Simulation summary

## Ga4P2AsSb in P3m1, +1.5% biaxial strain in the (0001) plane
HSE06 hybrid DFT results
calculated minimum vertical band gap: 0.210 eV

## Au2AgSb in P4/mmm, constrained to the Pd2AgSb lattice
DFT (PBEsol) results
mean density of states in a window of roughly ±0.2 eV centred on EF: 0.288 states/eV per atom
mean carrier speed at the Fermi energy: 10.20 10⁵ m/s
c11: 269.6 GPa
c12: 156.2 GPa
c13: 229.4 GPa
c33: 222.2 GPa

## TiCoNiAl in P42/mmc
PET-OMat-S (machine-learned potential) results
energy per atom referenced to the F-43m atomic arrangement: 93.97 meV per atom

## ZnSnF6 in R-3
BLYP results
bulk modulus B: 39 GPa